Computed values

DD-r2SCAN + one-dimensional multiphonon theory with HSE06 coupling gives Na on Hf's site in monoclinic HfO2 (space group P21/c) (net spin 1 μB at charge 0 and 0 μB at charge -1, in a metastable form at charge 0) (remark: the host also self-traps holes; from an extrapolated curve; near or past the s-wave limit, so it only shows fast capture; such values missed their lab check badly, and real capture can be far faster) a hole capture cross section by direct multiphonon emission at room temperature for the defect in charge state -1 of 5.7e-13 cm².
HSE06 + one-dimensional multiphonon theory predicts that Si on N's site in wurtzite GaN (space group P63mc) (net spin 1 μB at charge +2 and 2 μB at charge +1, in a metastable form at charge +2) (remark: one charge is never the lowest (negative U); the same atoms are lower as another defect; the carrier changes its orbital on the way; from an extrapolated curve; other routes probably dominate; such values missed their lab check badly, and real capture can be far faster) has a hole capture cross section by direct multiphonon emission at room temperature for the defect in charge state +1 of 1.7e-19 cm², a hole capture cross section by direct multiphonon emission at 150 K for the defect in charge state +1 of 4.2e-20 cm², a hole capture cross section by direct multiphonon emission at 450 K for the defect in charge state +1 of 2.9e-19 cm², a direct multiphonon rate coefficient for hole capture at room temperature into the defect with initial charge q = +1 of 1.7e-12 cm³/s and an Ea of the hole-capture cross-section σp(T) around 300 K (initial charge state q = +1) of 0.04 eV.
r2SCAN + one-dimensional multiphonon theory with HSE06 coupling predicts that a magnesium atom occupying a silicon lattice site adjacent to a carbon vacancy (Mg(Si)–V(C)) in 4H-SiC (on the hexagonal site of C and the quasi-cubic site of Si, magnetic moment 1 μB at charge -1 and 0 μB at charge -2, metastable configuration at charge -1) (remark: such values missed their lab check badly, and real capture can be far faster) has a direct nonradiative multiphonon electron capture cross section at room temperature, initial charge state -1 of 4.6e-17 cm².
HSE06 + one-dimensional multiphonon theory predicts that a silicon interstitial (Si(i)) in beta-Si3N4 (M_tot = 0 μ_B at q = 0, M_tot = 1 μ_B at q = -1) (remark: the spin is unsure; a lower electronic state was found; one vibration describes it poorly; from an extrapolated curve; near or past the s-wave limit, so it only shows fast capture; depends on where the coupling is taken; such values missed their lab check badly, and real capture can be far faster) has a direct nonradiative multiphonon electron capture cross section at room temperature, initial charge state 0 of 3.3e-13 cm², a direct nonradiative multiphonon electron capture cross section at T = 150 K, initial charge state 0 of 4.4e-13 cm², a direct nonradiative multiphonon electron capture cross section at T = 450 K, initial charge state 0 of 2.8e-13 cm², an electron trapping coefficient at room temperature via direct multiphonon emission, trap charge state 0 prior to capture of 4.6e-06 cm³/s and a thermal activation energy of σn near 300 K, electron capture at q = 0 of -0.01 eV.
HISS + one-dimensional multiphonon theory with HSE06 coupling predicts that Mg on Si's site in diamond cubic Si (space group Fd-3m) (net spin 1 μB at charge -1 and 0 μB at charge -2) (remark: such values missed their lab check badly, and real capture can be far faster) has a direct nonradiative multiphonon electron capture cross section at room temperature, initial charge state -1 of 1.7e-17 cm².